MnRhGe (P-62m): theory against experiment

Lattice constant c. Measurements give 3.56 Å (C22 type). Calculations give 3.538 Å with PBEsol.

Lattice constant a. In the lab it is 6.55 Å (C22 type). Calculations give 6.473 Å with PBEsol.